Simulation summary

- K$_3$CaCr$_2$O$_8$H (space group C2/m): r2SCAN+U shifted to the HSE06 gap index of refraction at 589 nm for light polarized 20° from the c-axis 1.81, refractive index at 589 nm for light polarized at 21° to b 1.83, refractive index nearly perpendicular to (100) at a wavelength of 589 nm 1.90
- famatinite-type Cu$_3$SbSe$_4$, 121Sb Mössbauer resonance: r²SCAN Sb IS vs. InSb -2.56 mm/s, eQV_zz(Sb) -0.19 mm/s, principal EFG component V$_{zz}$ at the Sb site 0.44 ×10²¹ V/m², antimony electric field gradient (EFG) asymmetry parameter 0.00
- C$_3$H$_{10}$CuO$_8$ (space group P$\bar{1}$): r2SCAN+rVV10 E$_{VBM}$ − E$_{VBM}$(opposite spin) 0.28 eV, spin splitting between the conduction band edges 2.96 eV
- Fe$_4$Zn (space group Fmmm): r²SCAN Fe 3d electron count per atom (filled states) 6.8, centre of gravity of the occupied Fe 3d states with respect to the Fermi energy -2.44 eV, Zn 3d electron count per atom (filled states) 10, centre of gravity of the occupied Zn 3d states with respect to the Fermi energy -7.79 eV
- La3Pd4Al4 (space group I-43m): r²SCAN Al 3p electron count per atom (filled states) 2.1, centre of gravity of the occupied Al 3p states with respect to the Fermi energy -2.79 eV
- PdAg$_6$Au (space group P$\bar{6}$m2): r²SCAN average Pd Bader charge -0.24 e, average Ag Bader charge 0.09 e, average Au Bader charge -0.33 e
- CaLa$_4$Sb$_5$ (space group Immm): r2SCAN+rVV10 atomic volume 34.4 Å3/atom
- SrHg$_2$CdF$_8$ (space group I$\bar{4}$m2): r²SCAN calculated band gap 2.65 eV
- Ti$_3$NbC$_2$P$_2$ (space group P3m1): r²SCAN principal EFG component V$_{zz}$ at the Nb site -1.98 ×10²¹ V/m², niobium electric field gradient (EFG) asymmetry parameter 0.00, Nb NQCC (absolute value) 15.3 MHz, highest nuclear quadrupole resonance frequency of niobium 2.55 MHz
- La$_4$Ge$_2$Sb (space group I$\bar{4}$2d): r²SCAN La 5d electron count per atom (filled states) 2.0, centre of gravity of the occupied La 5d states with respect to the Fermi energy -2.07 eV, La 4f electron count per atom (filled states) 0.1, centre of gravity of the occupied La 4f states with respect to the Fermi energy -1.49 eV, Ge 4s electron count per atom (filled states) 1.4, centre of gravity of the occupied Ge 4s states with respect to the Fermi energy -7.81 eV
- ScZn$_4$Ga (space group P6/mmm): r²SCAN Zn NQCC (absolute value) 17.3 MHz, highest nuclear quadrupole resonance frequency of zinc 5.18 MHz, principal EFG component V$_{zz}$ at the Ga site -7.10 ×10²¹ V/m², gallium electric field gradient (EFG) asymmetry parameter 0.00, Ga NQCC (absolute value) 29.4 MHz, highest nuclear quadrupole resonance frequency of gallium 14.7 MHz
- La$_7$Ir$_2$Sn$_2$ (space group Imm2): r²SCAN DOS(E$_F$) 0.95 per eV per atom
- Lu$_2$Zr$_2$O$_7$ (space group C2/m): r²SCAN average Lu Bader charge 2.23 e, average Zr Bader charge 2.60 e, average O Bader charge -1.38 e
- CeRhSn (space group P$\bar{6}$2m): r²SCAN atomic volume 21.9 Å3/atom
- BaYMg$_6$ (space group P$\bar{6}$m2): r²SCAN average Ba Bader charge 0.76 e, average Y Bader charge 1.09 e, average Mg Bader charge -0.31 e
- C14H18CuN4O14 (space group P-1): HSE calculated min. direct gap 4.38 eV